First-principles data

Within DFT-PBE, triclinic ordered Mg0.5Zn0.5H2SeO5 [P-1, triclinic] is found to have an energy of mixing ΔE_mix (reference states: MgH2SeO5 and ZnH2SeO5, both in space group C2/c) of -0.409 meV per atom.